Relaxed structures from a DFT study of the aqueous cleavage of the Si-N bond of Si(NH2)2(OH)-NHSiH3 (a cluster model of silicon nitride) by acid hydrolysis with H3O⁺; 6 further explicit waters

They can include metastable forms and fragments. Learned potentials proposed many of the starting structures.

The reactants' complex (24 H, 3 N, 8 O and 2 Si atoms, charge +1, singlet), relaxed in B3LYP-D4 in a continuum of water:
37
pbc="F F F"
N -1.379 -2.668 1.387
Si -0.136 -1.853 0.59
N 0.244 -0.485 1.749
O -0.405 -1.095 -0.828
N 1.224 -2.84 0.382
Si 1.822 -4.125 1.391
O 2.4 0.981 0.637
O 0.495 3.043 0.576
O 1.713 0.417 -1.932
O -1.728 1.523 1.323
O -2.521 0.485 -1.072
O 0.461 2.911 -2.125
O -2.029 2.268 -3.01
H -2.084 -2.177 1.934
H -1.732 -3.559 1.042
H 1.107 0.024 1.448
H -0.517 0.23 1.77
H -1.219 -0.526 -0.948
H 1.776 -2.653 -0.458
H 1.174 -5.43 1.1
H 1.567 -3.79 2.813
H 3.279 -4.259 1.152
H 2.311 0.751 -0.325
H 0.398 -0.806 2.712
H 3.342 0.927 0.853
H -0.314 2.569 0.874
H 1.224 2.402 0.717
H 0.959 -0.147 -1.657
H 1.306 1.293 -2.12
H -2.439 1.836 1.902
H -2.161 1.201 0.495
H -3.373 0.046 -1.213
H -2.414 1.145 -1.813
H 0.458 3.052 -1.139
H 0.927 3.672 -2.504
H -1.135 2.588 -2.726
H -2.602 3.048 -2.978

The products' complex (24 H, 3 N, 8 O and 2 Si atoms, charge +1, singlet), relaxed in B3LYP-D4 in a continuum of water:
37
pbc="F F F"
N -2.219 -0.541 -0.923
Si -1.623 0.864 0.269
N -1.022 2.28 1.506
O -3.209 1.046 0.734
N 1.875 -0.35 -0.734
Si 2.46 1.256 -1.077
O -0.997 1.784 -0.942
O 2.213 -2.226 2.347
O 1.08 0.18 2.983
O 0.02 -2.898 0.806
O -0.681 -0.26 1.04
O -0.966 0.979 -3.539
O 0.12 -1.335 -2.636
H -2.661 -1.304 -0.401
H -1.452 -0.959 -1.474
H -1.457 3.183 1.288
H -1.22 2.088 2.494
H -3.442 1.713 1.394
H 1.117 -0.41 -0.049
H 3.918 1.156 -1.336
H 1.805 1.812 -2.285
H 2.222 2.198 0.048
H -2.918 -0.21 -1.595
H 0.726 0.165 3.885
H 2.595 -1.025 -0.472
H 2.346 -2.862 3.066
H 1.454 -2.582 1.821
H 1.547 -0.687 2.87
H -0.324 1.52 -4.023
H -0.354 -1.986 0.847
H -0.01 2.428 1.434
H -0.096 -0.017 1.809
H -1.018 1.491 -1.888
H 0.453 -2.102 -3.125
H -0.512 0.114 -3.382
H 0.856 -1.047 -2.023
H -0.625 -3.458 1.262

An intermediate (24 H, 3 N, 8 O and 2 Si atoms, charge +1, singlet), relaxed in B3LYP-D4 in a continuum of water:
37
pbc="F F F"
N -1.394 0.285 -1.934
Si -0.601 -0.748 -0.471
N 0.26 -1.716 1.032
O -1.322 0.32 0.578
N -1.417 -2.179 -0.999
Si -1.525 -3.812 -0.429
O 0.023 2.805 0.626
O 1.604 0.571 3.368
O -0.161 3.018 -2.067
O 1.508 1.144 -3.122
O 0.95 -0.401 -0.97
O 2.329 1.208 0.801
O -1.068 0.04 3.244
H -2.416 0.31 -1.858
H -1.082 1.269 -1.95
H -0.379 -2.123 1.723
H 0.855 -1.07 1.562
H -0.548 2.005 0.647
H -1.991 -2.052 -1.833
H -0.2 -4.488 -0.421
H -2.443 -4.541 -1.335
H -2.045 -3.881 0.962
H -1.18 -0.096 -2.862
H 1.014 1.948 -2.83
H -0.444 3.89 -2.377
H -1.269 0.176 1.56
H 1.943 0.775 2.462
H -0.073 3.08 -1.08
H -0.106 0.251 3.358
H 2.444 1.393 -3.095
H 0.887 -2.464 0.717
H 2.147 -0.166 3.685
H 0.924 2.43 0.735
H 1.955 0.58 0.137
H 3.243 1.378 0.529
H -1.542 0.748 3.706
H 1.12 0.115 -1.8

An intermediate (24 H, 3 N, 8 O and 2 Si atoms, charge +1, singlet), relaxed in B3LYP-D4 in a continuum of water:
37
pbc="F F F"
N 0.094 1.891 0.554
Si 0.99 0.405 0.681
N 1.095 0.639 2.638
O 0.121 -0.986 0.993
N 2.71 0.296 0.56
Si 3.726 0.516 -0.825
O -0.998 1.183 -2.639
O -2.014 -0.917 2.75
O -1.442 -2.261 -0.896
O -2.996 -0.071 -1.315
O -2.646 1.2 1.011
O 0.923 -2.184 -2.229
O 0.876 0.19 -1.177
H 0.062 2.362 -0.349
H 0.233 2.596 1.277
H 1.505 -0.182 3.094
H 0.17 0.765 3.06
H -0.36 -1.437 0.26
H 3.232 0.224 1.432
H 3.651 -0.601 -1.8
H 3.431 1.772 -1.561
H 5.122 0.588 -0.32
H -1.817 0.796 -2.236
H 1.661 1.446 2.921
H -1.1 2.145 -2.568
H -2.54 -1.722 2.632
H -1.221 -1.043 2.178
H -2.099 -1.547 -1.096
H -1.951 -3.014 -0.559
H 1.563 -2.802 -1.844
H -3.924 -0.085 -1.596
H -2.97 0.403 -0.434
H -2.565 0.482 1.678
H 0.052 -2.422 -1.832
H 0.989 -0.738 -1.567
H 0.142 0.635 -1.728
H -1.705 1.479 0.853

An intermediate (24 H, 3 N, 8 O and 2 Si atoms, charge +1, singlet), relaxed in B3LYP-D4 in a continuum of water:
37
pbc="F F F"
N -0.82 2.141 -0.358
Si -1.039 0.246 -1.013
N 0.325 0.555 -2.073
O -1.153 -1.46 -1.434
N -2.678 0.608 -1.461
Si -3.908 -0.526 -1.886
O 1.959 -1.322 3.133
O 1.934 2.484 1.148
O 2.55 -1.76 0.655
O -0.726 -0.158 0.603
O 2.627 0.438 -0.541
O 0.695 -3.14 -0.478
O 0.431 0.889 2.772
H -1.474 2.348 0.402
H 0.12 2.326 0.015
H 0.474 -0.12 -2.823
H 0.439 1.493 -2.458
H -1.201 -1.657 -2.38
H -3.001 1.572 -1.404
H -4.205 -1.511 -0.813
H -3.593 -1.301 -3.115
H -5.149 0.252 -2.145
H 2.323 -1.597 1.637
H 1.417 -0.491 3.126
H 2.745 -1.12 3.663
H 2.576 3.076 1.568
H 1.46 2.027 1.883
H 2.584 -0.821 0.165
H 0.242 -3.744 0.131
H -0.726 -1.109 0.779
H 1.807 0.455 -1.122
H 2.485 1.182 0.094
H -0.989 2.843 -1.085
H 1.793 -2.309 0.235
H -0.017 -2.539 -0.84
H -0.091 0.555 1.994
H -0.215 1.198 3.424

An intermediate (24 H, 3 N, 8 O and 2 Si atoms, charge +1, singlet), relaxed in B3LYP-D4 in a continuum of water:
37
pbc="F F F"
N -1.261 0.877 -0.189
Si -0.609 -0.834 0.6
N 0.026 -2.467 1.584
O -0.58 0.032 2.055
N -2.071 -1.664 0.167
Si -3.481 -1.239 -0.74
O 1.569 -3.144 -1.352
O 0.237 2.6 2.362
O 0.917 2.923 -1.801
O 0.806 0.384 -2.646
O 0.697 -0.843 -0.342
O 2.868 0.293 0.419
O 2.018 2.664 0.5
H -2.11 1.265 0.234
H -0.533 1.585 -0.055
H -0.583 -2.8 2.339
H 0.949 -2.303 1.997
H -0.366 -0.443 2.87
H -2.113 -2.638 0.468
H -4.25 -0.135 -0.103
H -4.343 -2.442 -0.827
H -3.146 -0.777 -2.114
H -1.412 0.835 -1.202
H 0.903 2 -2.187
H 1.225 -2.281 -0.98
H 1.288 2.69 1.217
H -0.523 3.186 2.22
H 1.442 3.46 -2.414
H 2.406 1.691 0.5
H 1.617 0.085 -3.082
H 0.15 -3.251 0.935
H -0.122 1.678 2.299
H 0.897 -3.421 -1.992
H 2.016 -0.21 0.157
H 3.125 -0.044 1.291
H 1.577 2.805 -0.419
H 0.771 -0.118 -1.769

An intermediate (24 H, 3 N, 8 O and 2 Si atoms, charge +1, singlet), relaxed in B3LYP-D4 in a continuum of water:
37
pbc="F F F"
N -2.023 -0.483 -1.409
Si -0.824 -1.304 -0.041
N 0.186 -2.083 1.461
O -1.947 -2.494 0.259
N -1.105 0.211 1.007
Si -2.535 0.235 2.127
O -1.174 2.337 -0.839
O 1.339 0.535 2.363
O 1.431 2.352 -1.63
O 0.857 0.189 -3.099
O 0.416 -1.316 -1.023
O 2.973 -1.422 -0.508
O 3.014 1.192 0.359
H -3.018 -0.415 -1.167
H -1.726 0.471 -1.652
H -0.381 -2.35 2.272
H 0.926 -1.461 1.809
H -2.723 -2.573 -0.314
H -1.16 1.054 0.382
H -2.347 -0.872 3.084
H -3.736 0.052 1.289
H -2.524 1.551 2.795
H -1.972 -1.032 -2.272
H 1.299 1.591 -2.263
H -0.233 2.49 -1.105
H 1.975 0.868 1.671
H 1.389 1.162 3.1
H 1.786 3.082 -2.158
H 3.088 0.261 0.031
H 1.588 -0.22 -3.585
H 0.645 -2.94 1.138
H -0.236 0.394 1.572
H -1.516 3.195 -0.545
H 1.977 -1.443 -0.668
H 3.13 -2.04 0.22
H 2.496 1.657 -0.337
H 0.668 -0.431 -2.322
